Calculated properties

At the HISS level, Pb2TiNbO6 (P4/mmm) (-1% biaxial strain in the (001) plane) shows a calculated E_gap of 0.00 eV.

At the DFT-r2SCAN level, GeMoN4Na2 (I-4, No. 82) (under uniaxial strain of +1.6% in the [001] direction, other dimensions fixed) (remark: without LO-TO splitting) shows a maximum zone-center phonon frequency (no LO-TO splitting) of 969 cm-1.